Task: estimate the MACE-MPA-0 (machine-learned potential) result for Ti3Pd4In2 (space group P-3m1) (remark: without LO-TO splitting).
Answer: highest optical phonon frequency at Γ 176 cm-1

Task: estimate the PET-OMat-S (machine-learned potential) result for monoclinic Sr4SSe3 (space group P2/c, No. 13) (remark: without LO-TO splitting).
Answer: highest optical phonon frequency at Γ 195 cm-1

Q: What does DFT-PBEsol give for rhombohedral Al4PtCo2Ru (space group R-3m, No. 166) (remark: without LO-TO splitting)?
A: The highest optical phonon frequency at Γ is 351 cm-1.

Q: What does PET-OMAD-S (machine-learned potential) give for YRh3P (space group I4mm) (remark: without LO-TO splitting)?
A: The highest optical phonon frequency at Γ is 468 cm-1.

Task: estimate the PET-MAD-S 1.6 (machine-learned potential) result for hexagonal BiPd2 (space group P-62m, No. 189) (remark: without LO-TO splitting).
Answer: highest optical phonon frequency at Γ 155 cm-1

Q: What does EAM (force field) give for tetragonal AgTi2Zr3 (space group P4/mmm, No. 123) (remark: without LO-TO splitting)?
A: The highest optical phonon frequency at Γ is 245 cm-1.

Task: estimate the DFT-r2SCAN result for tetragonal BiCuCa (space group P4/nmm, No. 129) (remark: without LO-TO splitting).
Answer: highest optical phonon frequency at Γ 174 cm-1

Task: estimate the DFT-PBEsol result for tetragonal Ni4Pd3Co (space group I4/mmm, No. 139) (remark: without LO-TO splitting).
Answer: highest optical phonon frequency at Γ 266 cm-1

Task: estimate the DFT-PBEsol result for tetragonal Rh4YGe2 (space group P42/mnm, No. 136) (remark: without LO-TO splitting).
Answer: highest optical phonon frequency at Γ 281 cm-1

Q: What does DFT-PBEsol give for orthorhombic Zn4HgS3Se2 (space group Imm2, No. 44) (remark: without LO-TO splitting)?
A: The highest optical phonon frequency at Γ is 306 cm-1.

Task: estimate the DFT-PBEsol result for trigonal AlZnAu2Mg (space group P3m1, No. 156) (remark: without LO-TO splitting).
Answer: highest optical phonon frequency at Γ 311 cm-1

Q: What does DFT-PBEsol give for La5P4S (space group I4/mmm) (remark: without LO-TO splitting)?
A: The highest optical phonon frequency at Γ is 251 cm-1.

Q: What does PET-OMat-S (machine-learned potential) give for tetragonal RuV7 (space group I4/mmm, No. 139) (remark: without LO-TO splitting)?
A: The highest optical phonon frequency at Γ is 296 cm-1.

Q: What does rVV10 give for tetragonal CuTlS (space group P4/nmm, No. 129) (remark: without LO-TO splitting)?
A: The highest optical phonon frequency at Γ is 244 cm-1.

Task: estimate the DFT-PBEsol result for Ti2WCo3Ge3 (space group Amm2) (remark: without LO-TO splitting).
Answer: highest optical phonon frequency at Γ 317 cm-1

Q: What does EAM (force field) give for hexagonal NiPdCo2 (space group P-6m2, No. 187) (remark: without LO-TO splitting)?
A: The highest optical phonon frequency at Γ is 298 cm-1.

Task: estimate the SevenNet-0 (machine-learned potential) result for SrHN (space group Cmcm) (remark: without LO-TO splitting).
Answer: highest optical phonon frequency at Γ 3108 cm-1

Q: What does SevenNet-l3i5 (machine-learned potential) give for Ag8Ga (space group I4/mmm) (remark: without LO-TO splitting)?
A: The highest optical phonon frequency at Γ is 133 cm-1.

Q: What does SevenNet-l3i5 (machine-learned potential) give for monoclinic La2C2O (space group C2/c, No. 15) (remark: without LO-TO splitting)?
A: The highest optical phonon frequency at Γ is 1416 cm-1.

Task: estimate the DFT-PBEsol result for cubic IrCa6Sr2 (space group Fm-3m, No. 225) (remark: without LO-TO splitting).
Answer: highest optical phonon frequency at Γ 215 cm-1

Task: estimate the DFT-PBEsol result for tetragonal GaIn4NAs4 (space group I-4, No. 82) (remark: without LO-TO splitting).
Answer: highest optical phonon frequency at Γ 476 cm-1

Task: estimate the DFT-PBEsol result for tetragonal Co4Fe3 (space group I4/mmm, No. 139) (remark: without LO-TO splitting).
Answer: highest optical phonon frequency at Γ 303 cm-1

Q: What does PET-OMAD-S (machine-learned potential) give for cubic ZnAuPdSc (space group F-43m, No. 216) (remark: without LO-TO splitting)?
A: The highest optical phonon frequency at Γ is 230 cm-1.

Q: What does MACE-MPA-0 (machine-learned potential) give for orthorhombic SnZr2 (space group Pnma, No. 62) (remark: without LO-TO splitting)?
A: The highest optical phonon frequency at Γ is 170 cm-1.

Q: What does DFT-PBEsol give for Ti4AlGeN2 (space group P-6m2) (remark: without LO-TO splitting)?
A: The highest optical phonon frequency at Γ is 609 cm-1.

Q: What does DFT-PBEsol give for rhombohedral Rh4Ir (space group R-3m, No. 166) (remark: without LO-TO splitting)?
A: The highest optical phonon frequency at Γ is 243 cm-1.

Task: estimate the DFT-r2SCAN result for triclinic Sn2CuLa8 (space group P-1, No. 2) (remark: without LO-TO splitting).
Answer: highest optical phonon frequency at Γ 135 cm-1

Task: estimate the PET-OMat-S (machine-learned potential) result for rhombohedral AlCu4Ag2 (space group R3m, No. 160) (remark: without LO-TO splitting).
Answer: highest optical phonon frequency at Γ 288 cm-1

Task: estimate the MEAM (force field) result for tetragonal Ni4Fe3Mn3 (space group P4/mmm, No. 123) (remark: without LO-TO splitting).
Answer: highest optical phonon frequency at Γ 265 cm-1

Q: What does DFT-PBEsol give for tetragonal Zn4Pt2La (space group P42/mnm, No. 136) (remark: without LO-TO splitting)?
A: The highest optical phonon frequency at Γ is 202 cm-1.

Q: What does PET-OMat-S (machine-learned potential) give for hexagonal NiZrGe (space group P63mc, No. 186) (remark: without LO-TO splitting)?
A: The highest optical phonon frequency at Γ is 251 cm-1.

Task: estimate the DFT-PBEsol result for La2RuCo3 (space group P63/mmc) (remark: without LO-TO splitting).
Answer: highest optical phonon frequency at Γ 214 cm-1